Calculated properties

Within r²SCAN, CmCl3 (P63/m) is found to have a magnetization M of 1.75 μB/atom.